Computed values

crystal, space group, case, method, remark, result
WTa2B2 (100), P4/mbm, 15.2 Å thick film, r2SCAN, -, electronic DOS in a window of about ±0.2 eV centered on the Fermi energy 0.375 states/eV per atom
Bi2MnSe4, I41/amd, "neutral H in an interstitial position (H_i), calculated in a cell of 28 atoms", PBEsol, -, total spin moment per cell 1 μB; largest local magnetic moment (spin contribution) 4.068 μB
SnScSr, -, "(100) surface slab, slab thickness of about 7 Å, surface indexed in the ordered cell", r2SCAN, -, electronic DOS in a window of about ±0.2 eV centered on the Fermi energy 1.440 states/eV per atom
Hg2Cd3S3Se2 (100), C2, 9.4 Å thick film, PBEsol, -, ionisation energy 5.84 eV
Ga5Co, I4/mcm, "neutral B in an interstitial position (B_i), calculated in a cell of 24 atoms", HSE06, -, electronic DOS in a window of about ±0.4 eV centered on the Fermi energy 0.174 states/eV per atom
Lu2BaO4, I41/amd, "substitutional P impurity at the O site (P_O), 1 out of 16", DSH, -, calculated energy separation between the highest filled and lowest empty states 2.482 eV; total spin moment per cell 1 μB; largest local magnetic moment (spin contribution) 0.609 μB
Bi2Sb2S2TeSe3, Cm, -, rev-vdW-DF2, -, electron effective mass m* 0.23 m_0
Ga3Rh2Ru, P4/mmm, -, HSE06, doubtful: it includes the strain energy of another functional's geometry, enthalpy of formation -0.82 eV per atom
HgTeCl, P-1, "2D slab, 4-layer", PET-OMAD-S+D3(BJ) (machine-learned potential), -, energy of cleavage 0.59 J/m2
V3NbO8, Pm, -, LDA, -, magnetic moment per atom 0.33 μB/atom
PtRhFeMg, F-43m, "substitutional Zn impurity at the Rh site (Zn_Rh), 1 out of 8", PBEsol+DMFT, -, maximum dynamically screened moment of a d shell in the paramagnetic state 2.918 μB; largest instantaneous d-shell magnetic moment 3.040 μB
A15 PtCr3, -, -, r2SCAN+rVV10, -, electronic DOS in a window of about ±0.4 eV centered on the Fermi energy 1.305 states/eV per atom
Ga5AlN3P3, Cm, "neutral P vacancy (site 1 of 3), 36-atom cell, from the pure elements", r2SCAN, -, E_f 2.81 eV
HSbS2, P-1, "neutral missing H atom (v_H), calculated in a cell of 32 atoms", DD-r2SCANH, -, calculated energy separation between the highest filled and lowest empty states 0.974 eV; total spin moment per cell 1 μB; largest local magnetic moment (spin contribution) 0.189 μB
AlCuNi2, I-4m2, -, r2SCAN, -, volume per atom 11.3 Å3/atom
Li2O, P42/mnm, "substitutional N impurity at the O site (N_O), 1 out of 8", SCAN, -, total spin moment per cell 1 μB; largest local magnetic moment (spin contribution) 0.587 μB
Ga3ZnTi12, P4/mmm, "substitutional In impurity at the Ga site (In_Ga) (site 2 of 2), 1 out of 6", PBEsol, -, electronic DOS in a window of about ±0.4 eV centered on the Fermi energy 1.127 states/eV per atom
CdPb3SSe3 (010), Cm, 4.2 Å thick film, HSE06, -, calculated lowest direct band-gap energy E_dir 2.571 eV
Zn6IrCa2 (10-10), P-3m1, 9.6 Å thick film, LDA, -, vacuum work function 2.14 eV
AlB2-type VB2, P6/mmm, "Ta substituting for V, 1 in 8", LDA, doubtful: it includes the strain energy of another functional's geometry, substitution energy E_sub 0.51 eV
Sc8C2O, C2/m, -, r2SCAN, -, shortest interatomic contact 2.207 angstrom
Cu2GeS3, Imm2, "substitutional Te impurity at the S site (Te_S) (next to 2 Cu and 2 Ge), 1 out of 15", PBEsol, -, electronic DOS in a window of about ±0.4 eV centered on the Fermi energy 0.130 states/eV per atom
BiInCsH, P3m1, -, MVS, -, electron effective mass m* 0.09 m_0
Ni2Pd4Si5Ge3, Cm, -, r2SCAN, -, average bond length from Ge to its 6 closest atoms 2.568 angstrom; average bond length from Si to its 6 closest atoms 2.491 angstrom